Simulation summary

DD-PBE0 on HSE06 geometries gives Li on Mg's site next to N on O's site in MgO [Fm-3m] (charge +3, spin 1/2, about Cs symmetry, nucleus: Mg with 6 O at 1.97 to 2.15 Å and 1 N at 2.46 Å, 2.46 Å from the atom with the most spin) a ²⁵Mg quadrupolar coupling constant CQ of 2.64 MHz and a N↑ − N↓ in the atom's Voronoi cell of 0.003 electrons.